(100)-oriented Zn2Ga2Al3 surface (space group C2/m), 17.1-Å-thick slab by HSE03 -> theoretical band gap 0.00 eV
(001)-oriented Ca2NbN3 surface (space group C2/c), 5.3-Å-thick slab by hybrid DFT (HSE06) -> theoretical band gap 2.71 eV